Calculated properties

Sn2SeO5 in P-421c by GGA-PBEsol (remark: without LO-TO splitting) → highest zone-center phonon 850 cm-1
Co-Pt compound CoPt4 in I4/mmm, No. 139, spins alternating (001) planes by GGA-PBEsol → magnetic moment 0.00 μB/atom
Fe-Co-Cd compound FeCo5Cd2 in I4/mmm, No. 139 by BEEF-vdW → calculated band gap 0.00 eV
full-Heusler GaCo2Zr in Fm-3m, No. 225 by SOGGA → density of states within about 0.2 eV of the Fermi level 0.477 states/eV per atom, mean Fermi velocity 3.178 10⁵ m/s, spin polarisation near the Fermi level 62.84 %, largest spin moment on one atom 0.561 μB
cubic TiS2, +1.12% shear strain between [001] and [110] by HSE12s → calculated smallest direct gap 0.285 eV
MgCN2 in R-3m, -3% uniaxial strain along [0001] by rev-vdW-DF2 → hole mass (harmonic mean over directions) 1.175 m_e, energy relative to the unstrained cell 11.07 meV/atom, uniaxial stress, positive in tension -10.43 GPa
Zr-Ni-Bi compound Zr6NiBi2 in P-62m, No. 189 by GGA-PBEsol → calculated band gap 0.00 eV
LiMgPtBi in F-43m, on the lattice of LiMgPtSb by HSE → bulk modulus 116 GPa
ZnMn3SeTe3 in P3m1, No. 156, on the lattice of Cd3ZnSeTe3 by PBEsol+DMFT → largest lasting moment of a d shell in the paramagnet 4.869 μB, largest instantaneous moment of a d shell 4.882 μB
Co-Ni-Ga compound CoNi2Ga in P4/mmm, No. 123, -3% biaxial strain in the (001) plane, other dimensions held by AM05 → magnetic moment 0.43 μB/atom
Sc-Hf-Cu compound Sc5HfCu4 in P4/mmm, No. 123 by GGA-PBEsol → calculated band gap 0.00 eV
VW3S7Te in P3m1, No. 156, spins alternating (0001) planes by rev-vdW-DF2 → volume 18.6 Å³/atom